First-principles data

crystal  system  functional  remark  minimum interatomic distance to Sn [Å]
one excess Sn atom in hydrogenated a-SiN at 20 at.% H  charge 0, mean over cells' lowest sites  r2SCAN  this method missed its lab check; the glass is a bond-switching model; the guest binds to a flaw of the glass in some cells  1.79